First-principles data

uncovered TiN(100) compared with amorphous SiO₂ having an OH density of 4.1 nm⁻², initial uptake of MoCl5 after the inhibitor trimethoxy(phenyl)silane (100 Pa; a layer with a one-molecule gap in each cell wherever it stays), at 10 Pa precursor | transition-state theory on r2SCAN+rVV10 (no better than guessing on published processes) (remark: this method missed its lab check on sticking probabilities; first steps on ideal surfaces, not a film's selectivity; one patch of a glass that a learned potential made; the slab has a lower form; this approach missed its lab check on selectivity) | orders of magnitude in uptake-rate ratio, TiN(100) over SiO₂, at 250 °C: 1.0 | orders of magnitude in uptake-rate ratio, TiN(100) over SiO₂, at 400 °C: 1.8 | orders of magnitude in uptake-rate ratio, TiN(100) over SiO₂, at 550 °C: 2.2